Simulation summary

hybrid DFT (HSE06) gives the (100) facet of YPd$_2$Ge$_2$ [I4/mmm] (film thickness 4.2 Å) a vacuum work function of 4.5 eV.
DFT (r2SCAN) predicts that ordered Pt$_2$AgSe$_{2.5}$S$_{0.5}$ [Cm] has a ΔE$_f$ of -0.4 eV atom⁻¹.